Calculated properties

r2SCAN+rVV10 predicts that SiF4 on hydroxylated β-Ga2O3(010) (5.8 terminal and 5.8 bridging OH per nm²) (0.73 intact molecules per nm²) (remark: a bond of the surface opens) has a shortest bond from adsorbate F to surface Ga of 2.04 Å, a shortest bond from adsorbate Si to surface O of 1.76 Å, a shortest hydrogen bond (O-H···F, from the surface's H to the acceptor) of 1.67 Å and a largest change in Si-F bond length on adsorption of 0.180 Å.